First-principles data

Q: What does DFT-PBEsol give for an In3P2Sb(100) slab (space group I-4m2) (4.3 Å thick layer)?
A: The electron affinity is 3.72 eV.

Task: estimate the r²SCAN+D3(BJ)-ATM result for a LiNbO3(001) slab (space group C2/c) (19.6 Å thick layer).
Answer: calculated band gap 3.20 eV
In the lab, bulk LiNbO3 (R3c) shows an optical gap of 3.8 eV (optical absorption).